Computed values

CdZn3O4 (Pm, monoclinic), -1.5% (001) biaxial strain; PET-MAD-S 1.6 (machine-learned potential); V/N 12.6 A^3/atom
Fe3PtNi4 (R-3m), +2.25% biaxial strain in the (0001) plane; GGA-PBEsol; magnetic moment 1.38 μ_B/atom
LiF, uniaxially strained by +1.6% along [001]; GGA-PBEsol; calculated bandgap 9.04 eV [experiment: unstrained LiF (rock salt, Fm-3m): band gap = 13.7 eV (mostly low-temperature values)]
NiSn3P4 (I-42m), at 4 GPa; MACE-MPA-0 (machine-learned potential); V/N 21.9 A^3/atom
Zr4C3N (R-3m, rhombohedral), +1.6% (10-10) biaxial strain; AM05; D(E) averaged from about 0.2 eV below to about 0.2 eV above EF 0.173 states/eV per atom
Cs2LiScCl6 (R-3m, rhombohedral), +3.6% (10-10) biaxial strain; GGA-PBEsol; calculated minimum vertical band gap 3.859 eV
K2Au2GeSe4 (Fddd, orthorhombic); HSEsol; calculated minimum vertical band gap 2.082 eV
Ba2ZrTiO6 (P4mm); rigid-ion Morse (force field); V/N 13.9 A^3/atom
GeSi4C5 (Cm, monoclinic), +3% (100) biaxial strain; GGA-PBEsol; V/N 11.1 A^3/atom
Ni4MnAl3 (Im-3m, cubic); SevenNet-0 (machine-learned potential); V/N 12.1 A^3/atom
Ag2In2GeS6 (Cc), +3.38% shear strain between [010] and [001]; DFT-LDA; calculated bandgap 0.57 eV [experiment: unstrained Ag2In2GeS6 (monoclinic, Cc): band gap = 2.3 eV]
Ta3Nb4N7 (C2/m, monoclinic), P = 6 GPa; GGA-PBEsol; unit-cell parameter a 13.32 Å; length of lattice vector b 3.075 Å; c lattice constant 7.629 Å; crystallographic density Dx 11.62 g/cm³; mean nearest-neighbor separation 2.153 Å; shortest Ta–neighbor distance in the first coordination shell 2.140 Å